[GGA-PBEsol] HfTiN [C2/m], neutral Ti-on-Hf antisite, 36-atom cell: density of states within about 0.4 eV of the Fermi level = 0.655 states/eV per atom
[r²SCAN] Ti3AuC [Pm-3m], Mg substituting for Ti, 1 in 21: density of states within about 0.4 eV of the Fermi level = 0.529 states/eV per atom
[r²SCAN+D3(BJ)-ATM] Zn7Al [P-6m2], neutral Zn vacancy defect (site 2 of 3), supercell of 48 atoms: density of states within about 0.4 eV of the Fermi level = 0.199 states/eV per atom
[rev-vdW-DF2] Ta6W2SeSTe14 [Pm] (remark: doubtful: the cells may differ in a second way, such as a distortion that only some of them made, so their differences needn't come from the stated change): density of states within about 0.4 eV of the Fermi level = 0.594 states/eV per atom, energy of mixing from Ta3WSeTe7 and Ta3WSTe7 in the R3m structure = -2.206 meV/atom
[LDA] Ti2InN [R3m], neutral In vacancy defect, supercell of 28 atoms: density of states within about 0.4 eV of the Fermi level = 0.652 states/eV per atom
[HSE] VMo7 [P4/mmm], Cr dopant on a vanadium site, 1 in every 4 substituted: density of states within about 0.4 eV of the Fermi level = 0.420 states/eV per atom
[AM05] CoS [P-3m1], Ni substituting for Co, 1 in 18: density of states within about 0.4 eV of the Fermi level = 0.879 states/eV per atom
[r²SCAN-L] Sn3Sb4 [C2/m]: density of states within about 0.4 eV of the Fermi level = 0.402 states/eV per atom